Computed values

PBE+D3(BJ) gives Ga$_{5}$AlN$_{6}$ in Cm, monoclinic a directional harmonic mean hole mass ⟨1/m$_{h}$*⟩⁻¹ of 0.441 m₀.

GGA-PBEsol predicts that MgInAlO4 in Imma (-2.25% biaxial strain in the (001) plane) (remark: doubtful) has a directional harmonic mean hole mass ⟨1/m$_{h}$*⟩⁻¹ of 1.513 m₀.

DFT-LDA predicts that ZrWO$_{5}$ in I4mm, tetragonal (at 2.5 GPa) (remark: doubtful) has a directional harmonic mean hole mass ⟨1/m$_{h}$*⟩⁻¹ of 1.543 m₀.

GGA-PBE predicts that MgO (magnesium oxide) has a directional harmonic mean hole mass ⟨1/m$_{h}$*⟩⁻¹ of 0.853 m₀.